Computed values

| formula | space group | method | result |
|---|---|---|---|
| MgNiMn2O6 | R3 | DFT-PBE | energy of formation -1.74 eV per atom |
| Sr2CoIrO6 | I4/m | DFT-r2SCAN | density 7.21 g/cm³; energy above competing phases 4 meV/atom; cohesive energy 5.21 eV/atom; states at Fermi level 0.16 per eV per atom |
| Ba3FeIrO7 | I4mm | r2SCAN+U | computed band gap 0.00 eV |
| K2PtAs2 | Cmcm | r2SCAN+rVV10 | density 5.15 g/cm³; cohesive energy 3.41 eV/atom |